FeNiB2 (Imma), (001) plane strained biaxially by +1.5% / GGA-PBEsol / mean atomic volume 7.9 Å³/atom